Calculated properties

According to DFT (r2SCAN), a PdTi$_{6}$Sb(110) slab in #200 (terminated by half a layer of PdSb over 2 Ti) has a specific surface energy of 1.92 J m-2.